Calculated properties

Cd2TiGeO6 (space group R3, #146), -2% biaxial strain in the (0001) plane | GGA-PBE | E_strain: 10.37 meV per atom | average in-plane stress (tensile positive): -6.793 GPa
MgPtTiO4 (space group Imma, #74), +1% uniaxial strain along [001] | GGA-PBEsol | lattice parameter a: 5.694 Å | b-axis lattice constant: 5.879 Å | c-axis length: 9.947 Å | density: 6.608 g cm⁻³ | mean NN distance: 1.989 Å | shortest Mg nearest-neighbour distance: 2.001 Å
In2SeS, nanosheet, +2% uniaxial strain in its plane, at right angles to a shortest lattice vector | MACE-MPA-0 (machine-learned potential) (remark: without LO-TO splitting) | highest optical phonon frequency at Γ: 263 cm⁻¹
rutile SnO2 (space group P42/mnm, #136), at 8 GPa | GLLB-SC | conduction-band effective mass: 0.26 m0 [measured: SnO2 (P42/mnm) at ambient pressure: electron mass = 0.3 m_e (density-of-states)]